First-principles data

According to r2SCAN+rVV10, LaNi9In2 [P4/mbm] has a magnetic moment of 0.26 μB/atom.